B2 NdCd(111) on B35 CoSn(0001); r2SCAN+rVV10; work of separation (WoS): 3.10 J/m²; shortest distance across the interface: 2.62 Å; work function difference (NdCd minus CoSn): -0.792 eV
Au(001)/V₂C(110) (ζ-Fe2N structure); r2SCAN+rVV10; interfacial cleavage energy: 3.29 J/m²; work of adhesion Wad (at most 2γ_metal): 2.79 J/m²; contact angle: 0 deg; vertical distance across the interface: 1.75 Å